Computed values

crystal, case, method, remark, result
a free-standing (110) film of 6 cation layers cut from rutile (P42/mnm) SnO2, "2×1 cell, bare, doped with 1 Ti for Sn per 43 Å² cell, dopants in the second cation layer", LDA on r2SCAN+rVV10 geometries, not checked against measurements, solution energy (taking up rutile TiO2 and giving off rutile SnO2) 0.370 eV per Ti; change on doping in the vacuum-level step (face near the dopants minus far face) 0.15 eV
freestanding (111)-oriented monoclinic HfO₂ (P21/c) thin film with a thickness of 6 cation layers, "bare surfaces, 1 Ti at Hf sites per 49 Å² cell, dopants in the surface cation layer", LDA on r2SCAN+rVV10 geometries, not checked against measurements, solution energy (taking up rutile TiO2 and giving off monoclinic HfO2) -0.043 eV per Ti; change on doping in the vacuum-level step (face near the dopants minus far face) 0.23 eV
free-standing (001) slab of antipolar orthorhombic (Pbca) ZrO₂ with 6 cation layers, "a × b × c = 10.1 × 5.3 × 5.1 Å for indexing, unterminated, 1 Ti_Zr in a 53 Å² surface cell, dopants in the surface-most cation layer", r2SCAN on r2SCAN+rVV10 geometries, not checked against measurements, solution energy (taking up rutile TiO2 and giving off monoclinic ZrO2) -0.425 eV per Ti; change on doping in the vacuum-level step (face near the dopants minus far face) 0.20 eV